Calculated properties

Crystal, Case, Method, Remark, Result
SrF2(111) slab, "reaction SrI* + F* + SiI4(g) → SrI2* + SiFI3(g) at a top Sr atom (originally bonded to 7 F), 1.29 nm² cell", rev-vdW-DF2//r²SCAN+rVV10, not checked against measurements; a state may be metastable, ΔE of ligand uptake -0.41 eV
thermal ALD of Rh on Rh(100) using CpRh(COD) and CH3OH, "doses: 10 Pa for 2 s then 100 Pa for 10 s, with 5 s purges, cod: 1,5-cyclooctadiene", a mean-field microkinetic model on optB88-vdW//rev-vdW-DF2 (worse than guessing on published processes), "this model missed its lab check; the model has no sink for the precursor's carbon, so any that stays limits growth; no growth of Rh, with solid C favoured; that may be false, as this functional puts deposition too far uphill", net Rh GPC at 100 °C 0.00 atoms/nm²; net Rh GPC at 200 °C 0.00 atoms/nm²; net Rh GPC at 300 °C 0.00 atoms/nm²; net Rh GPC at 400 °C 0.00 atoms/nm²
rutile O2Sn, "Sn vacancy, net spin 1 μB at charge -3 and 0 μB at charge -4", HSE06, "an unsure charge correction; the carrier changes its orbital on the way; such barriers missed their lab check, and real ones can be far lower", "classical barrier for electron capture at charge state -3 (configuration-coordinate diagram) 0.15 eV; nonradiative electron capture barrier in the Marcus approximation, charge state -3 before capture 0.12 eV; Marcus activation energy for hole capture by the defect in charge state -4 0.37 eV"
interstitial Ir in Si-rich a-SiN:H (13 at.% H), mean over cells' lowest sites, r2SCAN, "not checked against measurements; the glass is a bond-switching model; a charge between them is left out, as it didn't stay on the guest; inside a band", E(1+/3+) - E_VBM -0.12 eV
diamond(111) with 1 ML of H (one on each surface C atom), "band of the C-H stretch of CH3 bonded to N (3 modes per cell) at the reacting site after the step C-H* + Hf(NMe2)4 → C-Hf(NMe2)3* + HNMe2, 0.9 nm² cell", r²SCAN+rVV10, the product may have lower forms, average bond length for the stretching mode 1.090 Å; bond-parallel Cartesian force constant k_∥ between the two bonded atoms 30.2 eV/Å²
the gas-phase ligand exchange Ir(acac)(cod) + Al(CH3)3 → Ir(CH3)(cod) + Al(acac)(CH3)2, "acac: acetylacetonate, cod: 1,5-cyclooctadiene", ωB97M-V//ωB97X-D3(BJ), not checked against measurements; a lower saddle may exist, "ΔH_TS (298 K, singlet, step 1 of 2, vs. separated reactants) -58.2 kJ mol⁻¹"
reaction 1/2 [ScCl3]2(g) + 5/4 SiH3Cl(g) → ScSi(s) + 1/4 SiHCl3(g) + 7/2 HCl(g), -, rev-vdW-DF2, "this method missed its lab check, putting depositions too far uphill", "ΔE_el for the reaction 3.72 eV; thermodynamic driving force as ΔG of reaction at 200 °C, each gas at 1 bar 2.62 eV; thermodynamic driving force as ΔG of reaction at 300 °C, each gas at 1 bar 2.40 eV; thermodynamic driving force as ΔG of reaction at 400 °C, each gas at 1 bar 2.18 eV"
"Mg-doped AlP (F-43m, 6.25% of Al sites substituted, 1.5×10²¹ cm⁻³)", "periodic array of neutral dopants, at the undoped r2SCAN lattice, no spin-orbit coupling", TASK on r²SCAN geometries, the same calculation in HSE06 missed its lab check, "m*_h,opt 0.724 m_e; unscreened plasma frequency 1.70 eV"
bare (0001)-oriented ruthenium surface, "ordered monolayer of the phosphonic acid C18H39O3P (R-PO(OH)2 → RPO3H* + ½ H2, R = octadecyl)", rev-vdW-DF2, this kind of calculation missed its lab check, "packing density with the lowest energy per molecule among 3.17, 3.97 and 4.54 4.54 molecules/nm²"
amorphous HfOF2 model, "reaction HfI2* + F* + SiI4(g) → HfI3* + SiFI3(g) at a top Hf atom (originally bonded to 6 F), 1.39 nm² cell", HSE06-D3(BJ)//r²SCAN+rVV10, not checked against measurements; a state may be metastable; one site of one small amorphous model, ΔE of ligand uptake -0.14 eV
"hydroxylated monoclinic HfO2(-111), with 2.3 terminal OH and 2.3 bridging OH per nm²", "reaction O-Si(OEt)3* + H2O → O-Si(OH)(OEt)2* + EtOH (co-reactant's ligand exchange; following O-H* + Si(OEt)4 → O-Si(OEt)3* + EtOH; the grafted Si is bonded to two O of the surface), 1.31 nm² cell", RPBE//r²SCAN+rVV10, r2SCAN+rVV10 missed its lab check on barriers; a higher saddle may lie on the way; other bonds change too; the barrier may be largely the molecule's release from another site, "E_b,rev referenced to the adsorbed products 0.69 eV"
"initially bare cubic TaN(100), after adsorbing 20.8 F per nm²", "reaction HF(g) → F(surface) + 1/2 H2(g), 0.77 nm² cell", rev-vdW-DF2//r²SCAN+rVV10, "not checked against measurements; a rebuilt layer, which a real surface needn't reach; r2SCAN+rVV10's magnetism here may be an artefact; the slab may be too thin; the starting surface has a lower form", average reaction energy from zero to this coverage -1.60 eV